First-principles data

When BaSrTlTaO6 in F-43m is calculated with hybrid DFT (HSE06) (remark: doubtful: the cell and its end members may not have kept one structure), the alloy formation enthalpy from the Fm-3m parent compounds Sr2TlTaO6 and Ba2TlTaO6 is 2.710 meV/atom.